With r2SCAN, we obtain for a Zn atom (bonded to 4 O; 3.56 Å from the defect) at an O vacancy holding one H (charge -1; as H on metal; the missing O was bonded to 2 In, 1 Ga and 1 Zn; nearest metals Zn at 1.9 Å, Ga at 2.0 Å, In at 2.6 Å, In at 2.8 Å and Ga at 3.2 Å) in low-density amorphous structure of InGaZnO4 at 5.53 grams per cubic centimetre (remark: not checked against measurements; a learned potential made the glass; metals trap two of the electrons, and in HSE06 such forms are almost never as stable as charge +1; without the cell's charged background, about 0.2 eV higher per unit of positive charge; with the core hole its sign may differ) an initial-state contribution to the Zn 1s binding energy shift from the average over Zn atoms in the defect-free film of 0.03 eV and an initial-state chemical shift of the Zn 1s XPS binding energy from the same atom's defect-free value of 0.05 eV.